{"formula": "CaAg2GeSe4", "sg": "Pmn21", "xc": "r2SCAN+rVV10", "electron mass (along c) [m_e]": 0.18, "electron mass (along b) [m_e]": 0.22, "electron mass (along a) [m_e]": 0.24}
{"formula": "C17H10ClN3O2", "sg": "P-1", "xc": "r2SCAN+rVV10", "electron mass (at 16° from a) [m_e]": 3.3, "electron mass (at 14° from [1−11]) [m_e]": 5.1, "electron mass (at 26° from [011]) [m_e]": 14}